According to LAK on r2SCAN geometries, a Zn atom (neighbours O at 1.96, 2.00, 2.01 and 2.07 Å; nearest metal In at 2.95 Å; 2.26 Å from the defect) at an O vacancy holding one H (charge 0; as H on metal; the missing O was bonded to 2 In, 1 Ga and 1 Zn; nearest metals Ga at 2.1 Å, In at 2.2 Å, Zn at 2.3 Å, In at 2.3 Å and Zn at 3.3 Å) in amorphous InGaZnO₄ (a-InGaZnO₄) (remark: not checked against measurements; a learned potential made the glass; the structure isn't a minimum in HSE06; it may ionize in a larger cell; the isotropic part lacks core polarization; this form is never the stable one in HSE06) has an isotropic ⁶⁷Zn hyperfine coupling constant of 17.3 MHz, a ⁶⁷Zn hyperfine principal value (smallest in magnitude) of 13.4 MHz, an intermediate-magnitude principal value of the ⁶⁷Zn hyperfine tensor of 14.5 MHz and a largest-magnitude principal value of the ⁶⁷Zn hyperfine tensor of 23.9 MHz.

At the HSE06 on r2SCAN geometries level, a Zn atom (neighbours O at 1.92, 2.00 and 2.07 Å; nearest metal Ga at 2.89 Å; 1.8 Å from the defect) with the most spin in its sphere at an O vacancy (charge +1; the missing O was bonded to 1 In, 1 Ga and 2 Zn; nearest metals Zn at 1.8 Å, Zn at 1.9 Å, Ga at 2.3 Å, In at 2.5 Å and Zn at 2.8 Å) in amorphous In-Ga-Zn oxide (In:Ga:Zn = 1:3:6) (remark: not checked against measurements; a learned potential made the glass; the isotropic part lacks core polarization; this form is never the stable one in HSE06) shows an isotropic ⁶⁷Zn hyperfine coupling constant of 292 MHz, a ⁶⁷Zn hyperfine principal value (smallest in magnitude) of 283 MHz, an intermediate-magnitude principal value of the ⁶⁷Zn hyperfine tensor of 284 MHz and a largest-magnitude principal value of the ⁶⁷Zn hyperfine tensor of 310 MHz.

According to r²SCAN, a Zn atom (neighbours O at 1.92, 1.97 and 1.98 Å; nearest metal Ga at 2.86 Å; 1.73 Å from the defect) at an O vacancy (charge +1; the missing O was bonded to 2 Ga and 2 Zn; nearest metals Zn at 1.7 Å, Ga at 1.8 Å, Ga at 2.2 Å, Zn at 2.9 Å and Ga at 3.6 Å) in amorphous Ga-Zn oxide (Ga:Zn = 1:2) (remark: not checked against measurements; a learned potential made the glass; the isotropic part lacks core polarization; this form is never the stable one in HSE06) has an isotropic ⁶⁷Zn hyperfine coupling constant of 115 MHz, a ⁶⁷Zn hyperfine principal value (smallest in magnitude) of 105 MHz, an intermediate-magnitude principal value of the ⁶⁷Zn hyperfine tensor of 109 MHz and a largest-magnitude principal value of the ⁶⁷Zn hyperfine tensor of 131 MHz.